Task: estimate the r2SCAN+SOC result for Cd₃SnS₂Se₂ (space group Cmmm) (at the lattice parameters of Pb₃SnS₂Se₂).
Answer: DOS near EF (about ±0.2 eV) 0.127 states/eV per atom